Q: What does r²SCAN give for MgZn2STeSe (space group C2)?
A: The avg. distance from Se to its 4 NNs is 2.491 Å and the avg. distance from Te to its 4 NNs is 2.644 Å.

Q: What does GGA-PBEsol give for Mg2Zn2SnWO8 (space group C2/m) (remark: without LO-TO splitting)?
A: The highest-frequency Γ mode without LO–TO splitting is 639 1/cm.

Task: estimate the HSE result for LiSrP (space group P6_3/mmc).
Answer: strong optical absorption onset E_onset at 10 μm⁻¹ 3.007 eV, reflectivity at 589 nm 24.73 %, refractive index at 589 nm 2.979, Im(ñ) at 589 nm 0.003, refractive index at 193 nm 1.699 and Im(ñ) at 193 nm 1.599

Q: What does HSE give for wurtzite SiGe (space group P6_3mc)?
A: The computed band gap is 0.97 eV.
As measured, Si0.5Ge0.5 (alloy, amorphous) has an optical gap of 1.43 eV (film, hydrogenated a-Si,Ge:H, about 50 at.% Ge, magnetron sputtered, Tauc plot).

Task: estimate the HSE result for chalcopyrite-type zinc silicon diphosphide.
Answer: computed band gap 2.03 eV
Experiment gives it a band gap of 2.15 eV (chalcopyrite, single crystal, 77 K, pseudodirect, lowest of three valence bands, polarized optical absorption).

Task: estimate the BEEF-vdW result for orthorhombic germanium(II) sulfide (+3% shear strain between [010] and [100]).
Answer: lowest zone-centre optic mode frequency (negative when imaginary) 33.18 1/cm

Q: What does SevenNet-l3i5 (machine-learned potential) give for Pd3AuInSn (space group P3m1) (remark: without LO-TO splitting)?
A: The highest-frequency Γ mode without LO–TO splitting is 168 1/cm.

Q: What does r²SCAN give for RbNbF3 (space group Pm-3m) (on the lattice of RbVF3) (remark: doubtful: a missing or small moment may come from starting with too little spin, or none)?
A: The DOS within ~0.4 eV of E_F is 0.825 states/eV per atom.

Q: What does mBEEF give for TaNbPt2 (space group C2/m)?
A: The computed band gap is 0.00 eV.

Task: estimate the r²SCAN+rVV10 result for PbZn4SSe4 (space group R3m).
Answer: computed band gap 0.59 eV

Q: What does PET-OMAD-S (machine-learned potential) give for InGa2Al2As5 (space group Imm2)?
A: The mean atomic volume is 23.8 Å³ per atom.

Q: What does r²SCAN give for Na2SeS (space group P63mc)?
A: The formation energy per atom is -1.00 eV atom⁻¹.

Task: estimate the r²SCAN result for Cs2NbO3F (space group I4mm) (remark: without LO-TO splitting).
Answer: highest-frequency Γ mode without LO–TO splitting 804 1/cm

Q: What does GGA-PBEsol give for HfMo2O (space group Cmmm)?
A: The mean atomic volume is 14.2 Å³ per atom.

Task: estimate the r²SCAN result for W3V (space group Fm-3m).
Answer: mean atomic volume 15.2 Å³ per atom

Q: What does WC give for CGSe (space group I-42m)?
A: The formation energy per atom is -0.32 eV atom⁻¹.
As measured, CuGaSe2 (I-42d) has a formation enthalpy of -316.6 kJ/mol.

Task: estimate the GGA-PBEsol result for Zr2Zn3Ge (space group Pmm2).
Answer: lowest zone-centre optic mode frequency (negative when imaginary) 82.56 1/cm

Task: estimate the GGA-PBEsol result for Sr2Pd (space group Fm-3m) (remark: doubtful: differences from other cells or methods may come from unequal k-meshes, smearings or other settings).
Answer: average linear CTE at 300 K 18.58 10⁻⁶/K and Grüneisen coefficient at a temperature of 300 K 1.382

Task: estimate the HSE06+D3(BJ) result for CH2N4 (space group P1) (at 4 GPa).
Answer: computed band gap 6.37 eV

Q: What does r²SCAN give for LiVF6 (space group C2/m) (+1.2% uniaxial strain along [001])?
A: The lowest zone-centre optic mode frequency (negative when imaginary) is -31.64 1/cm, the relative permittivity ε_r (electronic contribution, averaged over directions) is 2.408 and the n_avg (long-wavelength limit, mean over directions) is 1.552.

Q: What does rVV10 give for GeBi4Te7 (space group P-3m1) (+4.5% shear strain between [1-100] and [0001])?
A: The E_strain is 6.690 meV per atom and the shear stress component is 1.394 GPa.

Q: What does r²SCAN+D3(BJ)-ATM give for calcium tellurate (space group P2/c)?
A: The m_e* is 0.53 m₀.

Task: estimate the MACE-MPA-0 (machine-learned potential) result for YZrSnC (space group P6_3mc).
Answer: elastic constant C44 48.22 GPa, Hill-averaged Poisson ratio 0.235, isotropic aggregate V_P 4.810 km/s, isotropic aggregate V_S 2.830 km/s and Debye temperature derived from elastic moduli 344.8 K

Task: estimate the r²SCAN result for MgCdZnSe3 (space group P6_3mc).
Answer: computed band gap 1.64 eV